CaLaRh2 [P4/mmm] by GGA-PBEsol -> average volume per atom 20.7 Å³ per atom
Nb2TaN [No. 12] by MACE-MPA-0 (machine-learned potential) -> VRH shear modulus G 89.01 GPa, modulus of elasticity (Hill average) 239.8 GPa, ν (Hill average) 0.347, longitudinal acoustic velocity (polycrystalline average) 5.974 km s⁻¹, speed of sound (shear waves, polycrystal) 2.891 km s⁻¹, elastic Debye temperature θD 393.6 K
ordered Cd0.5Mg0.5S [No. 123] by r²SCAN -> average volume per atom 19.1 Å³ per atom
Cu3Nb [No. 139] by LDA (remark: without LO-TO splitting) -> highest Γ-point phonon frequency 246 1/cm
GaAl3Cd4As4O4 [No. 1] by MACE-MPA-0 (machine-learned potential) -> average volume per atom 19.5 Å³ per atom
CrRbTeS [No. 8] by HSE12 (remark: doubtful) -> average electron effective mass 0.42 m_e
Ta7W [Cmmm] by GGA-PBEsol -> K0 219 GPa
Zn4Au4Ca2SrBa [No. 12] by GGA-PBEsol -> volumetric mass density 8.098 g/cm^3, average nearest-neighbour interatomic distance 2.826 Å, lattice parameter a 17.42 Å, b-axis lattice constant 4.530 Å, cell parameter along the c axis 7.888 Å, interaxial angle β in the conventional cell 116.8 °